Calculated properties

- Nb6WRh in I4/mmm, neutral niobium monovacancy (8-fold site), 32-site supercell: hybrid DFT (HSE06) DOS within ~0.4 eV of EF 0.664 states/eV per atom
- Nb14VPt in P4/mmm: DFT (LDA) DOS within ~0.4 eV of EF 1.085 states/eV per atom